Calculated properties

Q: What does r2SCAN meta-GGA give for a Ga atom (bonded to 4 O; 2.91 Å from the defect) at an O vacancy holding two H (charge 0; as two H on metals; the missing O was bonded to 2 In and 1 Ga; nearest metals Ga at 1.9 Å, In at 2.0 Å, In at 2.5 Å, Zn at 3.1 Å and Ga at 3.4 Å) in amorphous phase of InGaZnO4 (3 K/ps quench) (remark: such values missed their lab check; a learned potential made the glass; the sign means little, as η is near 1)?
A: The ⁷¹Ga quadrupolar coupling constant C_Q is 23.9 MHz and the asymmetry parameter of the nuclear quadrupole interaction is 0.99.